DFT results

According to r²SCAN+rVV10, TaNi2Sb2 (Pnma, #62) has a reflectance (450 nm) of 51 %, a reflectance (550 nm) of 51 %, a reflectance (633 nm) of 45 % and a reflectance (650 nm) of 46 %.